DFT results

With r2SCAN+rVV10, we obtain for C26H18Se2 (space group P-1, #2) (at 2 GPa) (remark: doubtful) an electron band mass of 6.53 m_e.

With r2SCAN, we obtain for B2SbAs (space group Cm, #8) (+3% uniaxial strain along [100]) an electron band mass of 0.29 m_e.

Calculations on C4H8Cl2N8Zn (space group P21/c) (at 6 GPa) with PBEsol+D3 yield an electron band mass of 1.87 m_e.

Calculations on Al4In2As5Sb (space group P3m1, #156) (+1% biaxial strain in the (0001) plane, other dimensions held) with PBEsol yield an electron band mass of 0.06 m_e.

Calculations on PbRb2Sb2 (space group Ibam, #72) with r2SCAN yield an electron band mass of 1.31 m_e.

With PBEsol, we obtain for AgPbSeF (space group P4/nmm) (+1% biaxial strain in the (001) plane) (remark: doubtful: two programs disagree under PBEsol) an electron band mass of 0.31 m_e.

Calculations on 4H-ZnS (space group P63mc, #186) (+5.4% shear strain between [0001] and [1-100]) with optB88-vdW yield an electron band mass of 0.16 m_e. Experiment gives unstrained ZnS (phase not stated) an electron mass of 0.28 m_e (300 K).

Calculations on BaPbTeO6 (space group P312) with PBEsol yield an electron band mass of 0.45 m_e.